DFT results

Q: What does r2SCAN meta-GGA give for an O atom (bonded to 3 Zn; 3.62 Å from the defect) at an O vacancy (charge 0; the missing O was bonded to 2 In and 1 Zn; nearest metals In at 1.7 Å, In at 2.2 Å, Zn at 2.4 Å, In at 3.0 Å and In at 3.1 Å) in amorphous mixed oxide of indium, gallium and zinc in the atomic proportions 2:1:3 (remark: not checked against measurements; a learned potential made the glass; with the core hole its sign may differ)?
A: The initial-state O 1s binding-energy shift (relative to its element's mean in the defect-free film) is -0.49 eV and the initial-state O 1s binding-energy shift (relative to the same atom without the defect) is 0.09 eV.